Calculated properties

| Compound | Symmetry | Case | Functional | Remark | Result |
|---|---|---|---|---|---|
| LuMg₃ | Fm3̄m | - | PBEsol | - | minimum optical phonon frequency ω_min at the Γ point (imaginary modes negative) 155.8 1/cm |
| CGeO₆Sn | P312 | - | PBEsol | - | minimum optical phonon frequency ω_min at the Γ point (imaginary modes negative) -471.1 1/cm |
| ZrSnO4 | Cmmm | - | PBEsol | - | minimum optical phonon frequency ω_min at the Γ point (imaginary modes negative) 116.7 1/cm |
| AlN₆W₅ | P3m1 | - | PET-OMat-S (machine-learned potential) | - | minimum optical phonon frequency ω_min at the Γ point (imaginary modes negative) 37.28 1/cm |
| Ag₂AlBO₄ | I4̄ | - | PBEsol | - | minimum optical phonon frequency ω_min at the Γ point (imaginary modes negative) 73.01 1/cm |
| AgF₆Ti | P1̄ | - | PBEsol | - | minimum optical phonon frequency ω_min at the Γ point (imaginary modes negative) 71.31 1/cm |
| Fe₂ILiO₆ | R3 | same cell size and shape as LiNi₂IO₆ | SevenNet-0 (machine-learned potential) | - | minimum optical phonon frequency ω_min at the Γ point (imaginary modes negative) 52.16 1/cm |
| Pb2Sn2SeTe3 | R3m | -1% biaxial strain in the (0001) plane | r2SCAN | - | minimum optical phonon frequency ω_min at the Γ point (imaginary modes negative) 27.44 1/cm |
| CaCd2Zn2S5 | R3m | - | HSE06 | - | minimum optical phonon frequency ω_min at the Γ point (imaginary modes negative) 20.23 1/cm |
| AsGaIn₃PSb₂ | Cm | biaxially strained by -0.5% in the (001) plane | r2SCAN | - | minimum optical phonon frequency ω_min at the Γ point (imaginary modes negative) 38.06 1/cm |
| BaF₆Ti | R3̄m | - | r2SCAN | - | minimum optical phonon frequency ω_min at the Γ point (imaginary modes negative) -38.36 1/cm; average high-frequency dielectric constant 2.530; long-wavelength index of refraction (isotropic average) 1.591; birefringence Δn (n_e − n_o) 0.043 |
| Ca2RuIrGaSi | Pmm2 | +4.5% shear strain between [010] and [100] | r2SCAN | - | minimum optical phonon frequency ω_min at the Γ point (imaginary modes negative) 127.1 1/cm |
| Br₆Cu₂Sn | R3̄ | - | vdW-DF2 | - | minimum optical phonon frequency ω_min at the Γ point (imaginary modes negative) 44.78 1/cm |
| Ge₂HfNbSc₂ | P4̄m2 | - | r2SCAN | - | minimum optical phonon frequency ω_min at the Γ point (imaginary modes negative) 123.5 1/cm |
| As₃ScSe₆ | R3m | - | r2SCAN+D3(BJ) | - | minimum optical phonon frequency ω_min at the Γ point (imaginary modes negative) 12.35 1/cm |
| WPd3 | I4/mmm | -1% uniaxial strain along [110] | PBEsol | - | minimum optical phonon frequency ω_min at the Γ point (imaginary modes negative) 122.8 1/cm |
| marcasite IrN₂ | - | - | HSEsol | - | minimum optical phonon frequency ω_min at the Γ point (imaginary modes negative) 182.0 1/cm |
| BaNiP₂V | I4̄m2 | biaxially strained by +1.6% in the (110) plane | r2SCAN | - | minimum optical phonon frequency ω_min at the Γ point (imaginary modes negative) 73.16 1/cm |
| L21 Fe₂GaMn | - | - | SevenNet-l3i5 (machine-learned potential) | not the ground state | minimum optical phonon frequency ω_min at the Γ point (imaginary modes negative) 78.04 1/cm |
| As₄In₅Sb | R3m | at a pressure of 2 GPa | GAM | - | minimum optical phonon frequency ω_min at the Γ point (imaginary modes negative) 28.49 1/cm |
| NSn₄ | Cmmm | - | PBEsol | - | minimum optical phonon frequency ω_min at the Γ point (imaginary modes negative) -184.0 1/cm |
| hexagonal CW | P6̄m2 | - | HSE06 | - | minimum optical phonon frequency ω_min at the Γ point (imaginary modes negative) 593.3 1/cm |
| Sb₄Se₃ | R3̄m | +2% strain applied along the [11̄00] axis | optPBE-vdW | - | minimum optical phonon frequency ω_min at the Γ point (imaginary modes negative) 25.28 1/cm |
| SnSr₄Te₅ | I4/mmm | - | PBEsol | - | minimum optical phonon frequency ω_min at the Γ point (imaginary modes negative) -50.26 1/cm |